{"compound": "Pd8SeS", "space_group": "P-4, #81", "method": "MS0", "electronic DOS in a window of about ±0.4 eV centered on the Fermi energy [states/eV per atom]": 0.578}
{"compound": "SbTe5", "space_group": "P2/m, #10", "system": "Sn(Sb), site fraction 1/4", "method": "MS-B86bl", "electronic DOS in a window of about ±0.4 eV centered on the Fermi energy [states/eV per atom]": 0.434}
{"compound": "In4N2PAs", "space_group": "P3m1, #156", "system": "Si(P), site fraction 1/4", "method": "r2SCAN+SOC", "electronic DOS in a window of about ±0.4 eV centered on the Fermi energy [states/eV per atom]": 0.134}
{"compound": "Sr-Mg-In compound Sr2MgIn2", "space_group": "P4/mbm, #127", "system": "Sn(In), site fraction 1/12", "method": "r2SCAN+D3(BJ)+SOC", "electronic DOS in a window of about ±0.4 eV centered on the Fermi energy [states/eV per atom]": 0.735}
{"compound": "Ca2Pd4SnGe3", "space_group": "C222", "system": "Ga substituting for Ge (4-fold site), 1 in 9", "method": "LDA", "electronic DOS in a window of about ±0.4 eV centered on the Fermi energy [states/eV per atom]": 0.471}
{"compound": "lanthanum silver silicide (La2AgSi3)", "space_group": "Fmmm, #69", "method": "BEEF-vdW", "electronic DOS in a window of about ±0.4 eV centered on the Fermi energy [states/eV per atom]": 0.440}
{"compound": "Sb3Se4", "system": "V(Sb)^{0} (site 1 of 2) in a sheet, 28-site supercell", "method": "BEEF-vdW", "electronic DOS in a window of about ±0.4 eV centered on the Fermi energy [states/eV per atom]": 0.190}
{"compound": "Sr-La-Ag-Zn compound Sr3LaAg2Zn2", "space_group": "Cm, #8", "method": "BEEF-vdW", "electronic DOS in a window of about ±0.4 eV centered on the Fermi energy [states/eV per atom]": 0.961, "energy relative to the composition-weighted average of Sr2AgZn and La2AgZn in their Amm2 forms [meV atom⁻¹]": 22.52}
{"compound": "Nb5Au", "space_group": "P2/m", "method": "PBEsol", "electronic DOS in a window of about ±0.4 eV centered on the Fermi energy [states/eV per atom]": 0.915}
{"compound": "Nb-Ru-Ni-Al compound NbRu2NiAl2", "space_group": "Amm2, #38", "system": "Ga(Al) (next to 4 Al, 2 Nb, 4 Ni and 4 Ru), Ga doping level: 12.5%", "method": "r2SCAN+SOC", "electronic DOS in a window of about ±0.4 eV centered on the Fermi energy [states/eV per atom]": 0.531}
{"compound": "lanthanum titanium germanide (LaTiGe3)", "space_group": "P6_3/mmc, #194", "system": "V(La)^{0}, 30-site supercell", "method": "r2SCAN", "electronic DOS in a window of about ±0.4 eV centered on the Fermi energy [states/eV per atom]": 0.358}
{"compound": "LuCo3B2", "space_group": "P6/mmm", "system": "neutral Co vacancy, 36-atom cell", "method": "HSE06", "electronic DOS in a window of about ±0.4 eV centered on the Fermi energy [states/eV per atom]": 0.293}
{"compound": "VAu", "space_group": "P4/nmm", "system": "neutral V vacancy, 32-atom cell", "method": "r2SCAN+rVV10", "electronic DOS in a window of about ±0.4 eV centered on the Fermi energy [states/eV per atom]": 0.972}
{"compound": "hafnium zirconium titanium nitride (Hf3Zr3Ti2N8)", "space_group": "Cm, #8", "method": "WC", "electronic DOS in a window of about ±0.4 eV centered on the Fermi energy [states/eV per atom]": 0.364}
{"compound": "Hf-Mn-Sn compound Hf6MnSn2", "space_group": "P-62m, #189", "method": "HSE06", "electronic DOS in a window of about ±0.4 eV centered on the Fermi energy [states/eV per atom]": 0.613}
{"compound": "vanadium tin tantalum selenide (VSn2TaSe8)", "space_group": "P2/m, #10", "system": "Bi(Se) (next to 1 Sn and 2 Ta), site fraction 1/16", "method": "rVV10", "electronic DOS in a window of about ±0.4 eV centered on the Fermi energy [states/eV per atom]": 0.427, "spin polarisation in the vicinity of the Fermi level [%]": 25.91, "net spin magnetisation per cell [μ_B]": 2.189, "largest atomic spin magnetic moment [μ_B]": 1.301}
{"compound": "Mg-Fe-Ga compound Mg2FeGa3", "space_group": "P6_3/mmc, #194", "system": "Mg(Ga)^{0}, 36-site supercell", "method": "PBEsol", "electronic DOS in a window of about ±0.4 eV centered on the Fermi energy [states/eV per atom]": 0.578, "spin polarisation in the vicinity of the Fermi level [%]": -15.46, "net spin magnetisation per cell [μ_B]": 4.63, "largest atomic spin magnetic moment [μ_B]": 0.990}
{"compound": "barium aluminum germanide (BaAlGe)", "space_group": "P-6m2, #187", "method": "LDA", "electronic DOS in a window of about ±0.4 eV centered on the Fermi energy [states/eV per atom]": 0.526}
{"compound": "hafnium rhodium silicide (HfRh6Si4)", "space_group": "P-6m2, #187", "system": "Co(Rh) (5-fold site), site fraction 1/18", "method": "r2SCAN", "electronic DOS in a window of about ±0.4 eV centered on the Fermi energy [states/eV per atom]": 0.399}
{"compound": "magnesium lanthanum antimonide (Mg8LaSb6)", "space_group": "R-3, #148", "system": "Bi(Sb), site fraction 1/12", "method": "r2SCAN", "electronic DOS in a window of about ±0.4 eV centered on the Fermi energy [states/eV per atom]": 0.224}
{"compound": "Au-Ag-Al compound Au8Ag3Al2", "space_group": "Cmmm, #65", "system": "Sn(Al), site fraction 1/4", "method": "N12", "electronic DOS in a window of about ±0.4 eV centered on the Fermi energy [states/eV per atom]": 0.321}
{"compound": "NbMoS2Se2", "space_group": "Pm, #6", "method": "rev-vdW-DF2", "electronic DOS in a window of about ±0.4 eV centered on the Fermi energy [states/eV per atom]": 0.380}
{"compound": "Ti4InN2S", "space_group": "P-6m2", "method": "AM05", "electronic DOS in a window of about ±0.4 eV centered on the Fermi energy [states/eV per atom]": 0.500}
{"compound": "tungsten titanium molybdenum selenide (WTiMo2Se8)", "space_group": "Cm, #8", "system": "S(Se) (site 4 of 8), site fraction 1/16", "method": "GFN1-xTB (tight binding)", "remark": "doubtful: it relaxed to a cell whose proportions differ from the given one's by over 8%", "electronic DOS in a window of about ±0.4 eV centered on the Fermi energy [states/eV per atom]": 0.473}